Calculations on tricarbonyl(trimethylenemethane)ruthenium adsorbed on a full inhibitor layer of butanethiol (bound by BuSH + F* → C4H9S* + HF; 4.2 per nm²) on amorphous HfO2 with 6.7 F per nm² (1.19 nm² cell) with transition-state theory on optB88-vdW//r²SCAN+rVV10 (remark: not checked against measurements; one patch of a glass that a learned potential made; the slab has a lower form; with estimated vibrations) yield a Arrhenius activation energy of molecular desorption (250 °C) of 0.77 eV, a log10 of the rate constant of molecular desorption in s⁻¹ (150 °C) of 8.4, a log10 of the rate constant of molecular desorption in s⁻¹ (250 °C) of 10.2 and a log10 of the rate constant of molecular desorption in s⁻¹ (350 °C) of 11.4.

With transition-state theory on optB88-vdW//r²SCAN+rVV10, we obtain for the reaction SiH3(NSi2H6) → SiH2(NSi2H6)* + H* at a full inhibitor layer of aniline (bound by aniline → C6H6N* + ½ H2; 4.5 per nm²) on bare (100) face of TiN (1.78 nm² supercell, gas pressure 10 Pa) (remark: not checked against measurements; assumes that the H is carried off; its electronic state is in doubt; with estimated vibrations) a log10 of the net rate per site in s⁻¹, ignoring competing reactions (150 °C) of -20.7, a log10 of the net rate per site in s⁻¹, ignoring competing reactions (250 °C) of -17.7 and a log10 of the net rate per site in s⁻¹, ignoring competing reactions (350 °C) of -15.4.